{"formula": "clean a-HfO2", "case": "ligand transfer O* + BF3 → O-BF2* + F*, which hands F to a top Hf atom (originally bonded to 5 O), 1.19 nm² surface cell", "xc": "RPBE//r²SCAN+rVV10", "remark": "not checked against measurements; one patch of a glass that a learned potential made", "reaction energy relative to the separated reactants [eV]": -1.78, "best-site reaction energy, ΔEr, with the separated reactants as the zero of energy [eV]": -2.01}
{"formula": "otherwise H-covered diamond(001)-2×1", "case": "reaction Br* + H* → HBr(g) (recombinative desorption) at the two atoms of one dimer (C-Br and C-H), 1.01 nm² surface cell", "xc": "ωB97M-V//r²SCAN+rVV10 with a CCSD(T) cluster correction", "remark": "not checked against measurements; the surface rearranged as it relaxed", "reaction energy ΔEr to the isolated products [eV]": 3.22}
{"formula": "surface reaction MoBr4* + SiI3* → MoBr3* + SiBrI3* on the Si-terminated (10-11) surface of hexagonal MoSi2", "xc": "optB88-vdW//rev-vdW-DF2", "remark": "this method puts whole depositions too far uphill; the surface itself rearranges; an adsorbate has partly split", "ΔE of reaction with adsorbates at infinite separation [eV]": 0.76}
{"formula": "reaction AlH(CH3)2* → AlH(CH3)* + CH3* on Al-terminated RuAl(100) precovered with 1.9 tmm per nm²", "case": "1.07 nm² cell, tmm: trimethylenemethane", "xc": "RPBE//rev-vdW-DF2", "remark": "this method puts whole depositions too far uphill", "ΔE of reaction with adsorbates at infinite separation [eV]": 0.35}
{"formula": "SiCO glass without hydrogen (carbon content 9 at.%, represented by Si42C10O64)", "case": "reaction Si-O + H2S → Si-SH + H-O of one molecule with one Si-O bond, single reaction site chosen for low ETS and low E_product, 1.67 Å bond, first shell of attacked Si: 4 O, of leaving O: 2 Si, θ(Si–O–Si) = 133°", "xc": "r²SCAN+rVV10", "remark": "this method missed its lab check on reaction energies; the glass is a bond-switching model", "reaction energy relative to the gas-phase molecule and the pristine glass (negative = exothermic) [eV]": -0.90}
{"formula": "dissociation of adsorbed CH3CCHCCH3 into CH3CCHCCH2* and H* on Al-terminated NiAl(100)", "xc": "optB88-vdW//rev-vdW-DF2", "remark": "not checked against measurements", "ΔE of reaction with adsorbates at infinite separation [eV]": 0.07}
{"formula": "the reaction SiH4* → SiH3* + H* on Si-terminated Mo3Si(110) precovered with 3.0 CO per nm²", "case": "1.35 nm² cell", "xc": "rev-vdW-DF2", "remark": "not checked against measurements", "ΔE of reaction with adsorbates at infinite separation [eV]": 0.11}
{"formula": "the reaction SiH2Cl2* → SiH2Cl* + Cl* on Ni/Si-terminated NiSi(111) precovered with 2.6 PF3 per nm²", "case": "1.16 nm² cell", "xc": "optB88-vdW//rev-vdW-DF2", "remark": "not checked against measurements", "ΔE of reaction with adsorbates at infinite separation [eV]": -1.41}
{"formula": "reaction Ti(NH3)CpCl* → Ti(NH2)CpCl* + H* on N/Ti-terminated TiN(100)", "xc": "RPBE//rev-vdW-DF2", "remark": "this method puts whole depositions too far uphill", "ΔE of reaction with adsorbates at infinite separation [eV]": -0.62}
{"formula": "the reaction H2O* → OH* + H* on Rh(111) precovered with 11.9 F per nm²", "case": "1.01 nm² cell", "xc": "rev-vdW-DF2", "remark": "not checked against measurements", "ΔE of reaction with adsorbates at infinite separation [eV]": 1.96}
{"formula": "bare Cu2O(111)", "case": "reaction Si2Cl6 → SiCl3* + SiCl3* (dissociative adsorption; SiCl3 = trichlorosilyl), 1.24 nm² cell", "xc": "r²SCAN+rVV10", "remark": "not checked against measurements; other bonds change too", "reaction energy ΔE (separated reactants → product) [eV]": -3.17}
{"formula": "amorphous Si2N2O", "case": "reaction Si-N + CH3OH → Si-OCH3 + H-N of one molecule with one Si-N bond, at one 1.75 Å bond picked as typical, with the attacked Si bonded to 1 O and 3 N, and the leaving N to 3 Si at angles of 87° and 134° to the bond", "xc": "r²SCAN on r²SCAN+rVV10 geometries", "remark": "the same calculation in r2SCAN+rVV10 missed its lab check on reaction energies; a learned potential made the glass; other bonds change too; the attacked bond doesn't fully break", "reaction energy relative to the gas-phase molecule and the pristine glass (negative = exothermic) [eV]": 2.29}
{"formula": "dimer-reconstructed Si(100)-(2×1) surface with each dimer atom capped by one I", "case": "etch step (*Si)2(*SiI)SiI + F(g) → (*Si)2SiIF + *SiI• (F• breaking the Si-Si dimer bond), 1.18 nm² surface cell", "xc": "HSE06-D3(BJ)//r²SCAN+rVV10", "remark": "not checked against measurements; includes the strain of a crowded layer", "reaction energy relative to the separated reactants [eV]": -2.91}
{"formula": "hydroxylated bixbyite Y2O3(111), with 3.1 bridging OH per nm²", "case": "etch step HF(g) → F (on 1 Y) + H (on 1 O) (HF splitting its H-F bond, starting over Y and O), 1.94 nm² surface cell", "xc": "RPBE//r²SCAN+rVV10", "remark": "not checked against measurements", "reaction energy relative to the separated reactants [eV]": -1.42}
{"formula": "amorphous HfSiO4", "case": "reaction Si-O + HBr → Si-Br + H-O of one molecule with one Si-O bond, at one 1.63 Å bond picked as typical, with the attacked Si bonded to 4 O, and the leaving O to 1 Si and 1 Hf at an angle of 137° to the bond", "xc": "PBE0-D3(BJ) on r²SCAN+rVV10 geometries", "remark": "the same calculation in r2SCAN+rVV10 missed its lab check on reaction energies; a learned potential made the glass; other bonds change too; the search is unsure in glasses with a metal; the molecule splits at another bond first", "reaction energy relative to the gas-phase molecule and the pristine glass (negative = exothermic) [eV]": 0.72}
{"formula": "Si2H6* + F* → SiH3SiH2* + HF* on Si/Ti-terminated C54-type TiSi2(131) (a < b < c setting)", "xc": "optB88-vdW//rev-vdW-DF2", "remark": "not checked against measurements; an adsorbate has partly split", "ΔE of reaction with adsorbates at infinite separation [eV]": 1.06}
{"formula": "reaction iPr-amd* → CH3CH(CH3)NCCH3* + CH3CH(CH3)N* on Al/Cu-terminated θ-CuAl2(101)", "case": "iPr-amd: N,N'-diisopropylacetamidinate", "xc": "RPBE//rev-vdW-DF2", "remark": "not checked against measurements", "ΔE of reaction with adsorbates at infinite separation [eV]": -0.49}
{"formula": "bare (111)B face of GaAs reconstructed with 2×2 periodicity", "case": "reaction Ga(C2H5)3(g) → Ga(C2H5)2* + C2H5* (dissociative adsorption) at two atoms of one trimer (bare As and bare As), 1.66 nm² surface cell", "xc": "rev-vdW-DF2//r²SCAN+rVV10", "remark": "not checked against measurements; other bonds change too", "reaction energy from separated reactants to product [eV]": -0.18}
{"formula": "reaction Si2H6* → SiH3SiH2* + H* on Si-terminated tetragonal WSi2(112) precovered with 4.0 N(CH3)2 per nm²", "case": "surface cell area 1.24 nm²", "xc": "RPBE//rev-vdW-DF2", "remark": "not checked against measurements", "ΔE of reaction with adsorbates at infinite separation [eV]": -0.05}
{"formula": "dissociation of adsorbed CH3CHCH2 into adsorbed CH2CHCH2 and H on CO-precovered Ir(211) (7.3 CO per nm²)", "case": "surface cell area 1.09 nm²", "xc": "optB88-vdW//rev-vdW-DF2", "remark": "not checked against measurements; the layer rearranges into a higher form than its reference, and a lower one may exist; the layer rearranges into a lower form than its reference; the layer has a lower arrangement that the search missed", "ΔE of reaction with adsorbates at infinite separation [eV]": -0.17}
{"formula": "elementary step CCHCHCHC* + * → CHCHCHC* + C* on Pt(111)", "xc": "optB88-vdW//rev-vdW-DF2", "remark": "not checked against measurements", "ΔE of reaction with adsorbates at infinite separation [eV]": 0.72}
{"formula": "glassy Hf2Si2O5N2", "case": "reaction Si-O + H2 → Si-H + H-O of one molecule with one Si-O bond, one bond picked for low ETS, r = 1.64 Å, attacked Si coordination: 3 O + 1 N, leaving O coordination: 1 Si + 2 Hf at 90°/138° to the bond", "xc": "PBE0-D3(BJ) on r²SCAN+rVV10 geometries", "remark": "the same calculation in r2SCAN+rVV10 missed its lab check on reaction energies; a learned potential made the glass; other bonds change too; the search is unsure in glasses with a metal; the attacked bond doesn't fully break", "reaction energy relative to the gas-phase molecule and the pristine glass (negative = exothermic) [eV]": 0.90}
{"formula": "hydroxylated m-ZrO2(001) (7.5 bridging OH nm⁻²)", "case": "reaction O-H* + Ti(NMe2)4 → O-Ti(NMe2)3* + HNMe2 (first ligand exchange), 1.07 nm² supercell", "xc": "HSE06-D3(BJ)//r²SCAN+rVV10", "remark": "not checked against measurements", "reaction energy with reactants and products at infinite separation [eV]": -1.56, "reaction energy from separated reactants to separated products at the most favorable site found [eV]": -2.32, "ΔE (separated reactants → adsorbed products, before desorption) [eV]": -1.85, "desorption energy of the gas-phase product [eV]": 0.29}
{"formula": "elementary step HF* → F* + H* on the Al-terminated Al3Ti(110) surface bearing 15.0 pre-adsorbed F per nm²", "case": "surface cell area 1.4 nm²", "xc": "RPBE//rev-vdW-DF2", "remark": "not checked against measurements; the surface itself rearranges; the layer rearranges into a lower form than its reference; the layer rearranges into a higher form than its reference, and a lower one may exist; an adsorbed state may be short-lived; the layer has a lower arrangement that the search missed; may include a further rebuilding of the surface", "ΔE of reaction with adsorbates at infinite separation [eV]": -1.11}
{"formula": "pristine β-Ga2O3(010)", "case": "etch step HCl(g) → Cl (on 2 Ga) + H (on 1 O) (HCl splitting its H-Cl bond, starting over Ga and O), 1.37 nm² surface cell", "xc": "HSE06-D3(BJ)//r²SCAN+rVV10", "remark": "not checked against measurements; the surface is metastable, as it has a lower form", "product energy relative to the separated reactants [eV]": -2.44, "energy of the same dissociation from the separated reactants to its lowest product found, which may be bonded otherwise than in the equation [eV]": -2.76}
{"formula": "Si36F8O68 model of FSG (SiOF) containing 7 atom % F", "case": "reaction Si-O + H2S → Si-SH + H-O of one molecule with one Si-O bond, minimum from a search over such bonds", "xc": "r²SCAN+rVV10", "remark": "this method missed its lab check on reaction energies; the glass is a bond-switching model", "reaction energy relative to the gas-phase molecule and the pristine glass (negative = exothermic) [eV]": 0.10}
{"formula": "reaction Al(CH3CH(CH2)CH3)Br2* → Al(CH3CH(CH2)CH3)Br* + Br* on Al-terminated D023-ZrAl3(110)", "xc": "r²SCAN+rVV10//rev-vdW-DF2", "remark": "this method puts whole depositions too far uphill", "ΔE of reaction with adsorbates at infinite separation [eV]": -0.10}
{"formula": "Ta(110) with a terrace F coverage of 3.3 nm⁻²", "case": "etch step *TaF3 + *F → TaF4(g) (the Ta is an adatom, and takes F from the terrace), 1.23 nm² surface cell", "xc": "rev-vdW-DF2//r²SCAN+rVV10", "remark": "not checked against measurements; the initial surface has a lower form", "energy change of the surface reaction up to the adsorbed products, without desorption [eV]": -0.06, "reaction energy to the adsorbed product in its most stable configuration found [eV]": -0.30}
{"formula": "dissociation of adsorbed Al(CH3)2Cl2 into Al(CH3)2Cl* and Cl* on Al-terminated Ni2Al3(10-11)", "xc": "r²SCAN+rVV10//rev-vdW-DF2", "remark": "this method puts whole depositions too far uphill", "ΔE of reaction with adsorbates at infinite separation [eV]": -0.33}
{"formula": "amorphous Si3N4 with 4.3 NH2 and 4.3 NH per nm²", "case": "etch step (*N)2(*NH)Si(NH2) + HF(g) + HF(g) → (*N)2(*NH)SiF + HF(g) + NH3(g) (HF replacing NH2, with a second HF as the proton's relay), at the Si that starts bonded to N at 1.71, N at 1.71, N at 1.81 and N at 1.85 Å, whose 1.71 Å bond breaks, 1.16 nm² cell", "xc": "RPBE//r²SCAN+rVV10", "remark": "not checked against measurements; its edge-sharing tetrahedra may be unusually reactive; one patch of a glass that a learned potential made; one site of one small amorphous model; the surface is metastable, as it has a lower form", "ΔE_rxn with reactants and products at infinite separation [eV]": -1.11}
{"formula": "reaction SiH3CH3* → CH3* + SiH3* on Si-terminated NiSi2(111) precovered with 5.2 CH3 per nm²", "case": "surface cell area 1.15 nm²", "xc": "optB88-vdW//rev-vdW-DF2", "remark": "not checked against measurements", "ΔE of reaction with adsorbates at infinite separation [eV]": -0.34}
{"formula": "reaction Ni(Me-amd)2* + O* → Ni(Me-amd)* + CH3NC(CH3)(O)NCH3* on Ni(111)", "case": "Me-amd: N,N'-dimethylacetamidinate", "xc": "optB88-vdW//rev-vdW-DF2", "remark": "this method puts whole depositions too far uphill", "ΔE of reaction with adsorbates at infinite separation [eV]": 1.47}